DFT results

r²SCAN+rVV10 run on tetragonal K1 Li1 O1 (space group P4/nmm, no. 129) finished: magnetic moment per atom = 0.0 μB per atom
r²SCAN+rVV10 run on orthorhombic Br2 O3 Te1 Zn2 (space group Pccn, no. 56) finished: magnetic moment per atom = 0.0 μB per atom
r2SCAN run on hexagonal As4 Ga1 Na3 Sr3 (space group P63mc, no. 186) finished: magnetic moment per atom = 0.0 μB per atom
r2SCAN run on AgCa2YS4 (space group P2/m) finished: magnetic moment per atom = 0.0 μB per atom
r2SCAN run on tetragonal Ni1 Pt2 Ti1 (space group P4/mmm, no. 123) finished: magnetic moment per atom = 0.0 μB per atom
r²SCAN+U run on orthorhombic Li1 O1 Rb1 (space group Pnma, no. 62) finished: magnetic moment per atom = 0.0 μB per atom
r²SCAN+rVV10 run on cubic Cl6 Cs2 Mg1 Sn1 (space group Fm-3m, no. 225) finished: magnetic moment per atom = 0.0 μB per atom
r2SCAN run on tetragonal SmOF (space group P4/nmm, no. 129) (remark: 4f moments left out) finished: magnetic moment per atom = 0.0 μB per atom
r2SCAN run on apatite-type Sr5(AsO4)3Cl finished: magnetic moment per atom = 0.0 μB per atom
r²SCAN+rVV10 run on PbO (space group Ibam) finished: magnetic moment per atom = 0.0 μB per atom
optB86b-vdW run on 4Hc-TaSe2 finished: magnetic moment per atom = 0.0 μB per atom
r²SCAN+rVV10 run on monoclinic Ge3 I5 La6 (space group C2/m, no. 12) finished: magnetic moment per atom = 0.0 μB per atom
r2SCAN run on trigonal O6 Si1 Sr1 Te1 (space group P312, no. 149) finished: magnetic moment per atom = 0.0 μB per atom
rev-vdW-DF2 run on CsAuCl3 (space group I4/mcm) finished: magnetic moment per atom = 0.0 μB per atom
r2SCAN run on orthorhombic Ir15 Li2 Mo3 (space group Cmmm, no. 65) finished: magnetic moment per atom = 0.0 μB per atom
r²SCAN+rVV10 run on monoclinic Ag1 As2 Li1 Te4 (space group Cm, no. 8) finished: magnetic moment per atom = 0.0 μB per atom
r2SCAN run on orthorhombic N3 Sc1 Ti2 (space group Immm, no. 71) finished: magnetic moment per atom = 0.0 μB per atom
r2SCAN run on tetragonal Nb1 Rh1 (space group P4/mmm, no. 123) finished: magnetic moment per atom = 0.0 μB per atom
r2SCAN run on monoclinic In2 S4 Zn1 (space group P21/m, no. 11) finished: magnetic moment per atom = 0.0 μB per atom
HSE06 run on tetragonal Cs1 Li1 Te1 (space group P4/nmm, no. 129) finished: magnetic moment per atom = 0.0 μB per atom
r²SCAN+D4 run on tetragonal Ga3 Rh1 (space group P42/mnm, no. 136) finished: magnetic moment per atom = 0.0 μB per atom
PBE run on tetragonal Cu2 Ru3 Ti4 (space group I4/mmm, no. 139) finished: magnetic moment per atom = 0.0 μB per atom
r2SCAN run on tetragonal Au1 Lu1 Pt2 (space group I4/mmm, no. 139) finished: magnetic moment per atom = 0.0 μB per atom
HSE06+D3 run on 2H-SnS2 (space group P-3m1, no. 164) finished: magnetic moment per atom = 0.0 μB per atom
r2SCAN run on monoclinic Cs2 Si1 Te4 Zn1 (space group C2, no. 5) finished: magnetic moment per atom = 0.0 μB per atom
r²SCAN+rVV10 run on monoclinic P2 Ta1 (space group C2/m, no. 12) finished: magnetic moment per atom = 0.0 μB per atom
r2SCAN run on KNi3Bi4As (space group P6/mmm) finished: magnetic moment per atom = 0.0 μB per atom
r²SCAN+rVV10 run on monoclinic Cl1 Cs3 F5 Rh1 (space group P21/m, no. 11) finished: magnetic moment per atom = 0.0 μB per atom
r2SCAN run on tetragonal F4 Li1 Rh1 (space group I41md, no. 109) finished: magnetic moment per atom = 0.0 μB per atom
r²SCAN+D4 run on trigonal Ga1 Se1 (space group P-3m1, no. 164) finished: magnetic moment per atom = 0.0 μB per atom
r2SCAN run on monoclinic Ho1 O6 Rh3 (space group C2/m, no. 12) (remark: 4f moments left out) finished: magnetic moment per atom = 0.0 μB per atom
r2SCAN run on cubic Ga1 Ir2 Si1 (space group Fm-3m, no. 225) finished: magnetic moment per atom = 0.2 μB per atom